First-principles data

compound & symmetry & case & lab value & theory & result \\
\hline
ordered Mg0.75Zn0.25F2 & Immm & - & - & SevenNet-l3i5 (machine-learned potential) & volume per atom 11.5 Å³/atom \\
wurtzite AlAs (10-10) surface & P6_3mc & 6.9 Å slab & AlAs (F-43m): electron affinity 3.5 eV (300 K) & HSE06@PBE & CBM depth below vacuum 3.55 eV \\
ordered Mg0.5Zn0.5Se & P3m1 & neutral Zn vacancy (site 1 of 3), 36-atom simulation cell & - & SCAN & total magnetization of the cell 2 Bohr magnetons; largest local magnetic moment (spin contribution) 0.299 Bohr magnetons \\
IrO2 (110) surface & Pa-3 & 6.9 Å slab & - & vdW-DF2 & E_vac − E_F 5.25 eV \\